First-principles data

With HISS+SOC, we obtain for a Fe_{Mo} center (site 3 of 4) in trigonal C3 Hf2 Mo2 Si1 in P3m1 (dopant: Fe, 25%) an electronic density of states near the Fermi level (within about 0.4 eV) of 0.251 states/eV per atom.
Calculations on Y2SbTe in P4/mmm with HSE (remark: doubtful) yield an electronic density of states near the Fermi level (within about 0.4 eV) of 0.305 states/eV per atom.
Calculations on a Pd_{Au} center (site 2 of 2) in tetragonal Au2 Rh1 Sc1 in I-4m2 (1/16 substitution) with r²SCAN yield an electronic density of states near the Fermi level (within about 0.4 eV) of 0.465 states/eV per atom.
Calculations on As substituting for Si (site 1 of 5) in VMo4Si10 in I4/mmm (10% As) with r²SCAN yield an electronic density of states near the Fermi level (within about 0.4 eV) of 0.146 states/eV per atom.